Simulation summary

According to DFT-r2SCAN, a near-interface Si dangling bond with two C and one N back-bonds at nitrided SiO2 on 4H-SiC(11-20) (0.6 Å into the 4H-SiC from interface 1, total charge +1, reaction: among the atoms of Si-H, a step that forms C-H) (remark: one path at one site in one model; the end is hardly a minimum; the end differs between HSE06 and r2SCAN; the same calculation in HSE06 missed its lab check) has an energy of the final state relative to the neutral passivated site alone and a hole at the valence edge of 4H-SiC of 2.78 eV.